- cuprite red copper oxide, defect pair of a substitutional magnesium impurity at the copper site and hydrogen in an interstitial position (Mg_Cu–H_i): HSE06 (remark: the host may rearrange around Mg_Cu–H_i(0); the host may rearrange around H_i(-1)) association energy (Mg_Cu• + H_i′ → (Mg_Cu–H_i)×, positive means attraction) 2.02 eV
- MgPd5P (space group P4/mmm), Mg migration by the interstitial mechanism, path: the easiest that leads in all three directions: r2SCAN on a learned potential's paths 3D migration barrier 2.81 eV